BF₃/Ir(211) by rev-vdW-DF2 → largest F-B bond length inside the adsorbate 1.33 Å